DFT results

[PET-OMat-S (machine-learned potential)] Sb2SeTe2, isolated sheet, biaxial in-plane strain ε = +0.5%: lowest q = 0 optical phonon frequency ν_opt (minus sign if imaginary) = 46.77 cm-1
[AM05] Al2NP (R3m): average volume per atom = 15.0 A^3/atom
[DFT-r2SCAN] tetragonal CoNi2Si6 (I4/mmm, No. 139), -0.5% equibiaxial strain in (110): calculated bandgap energy = 0.00 eV
[TPSS] Pt5Te4 (P21/c): calculated bandgap energy = 0.00 eV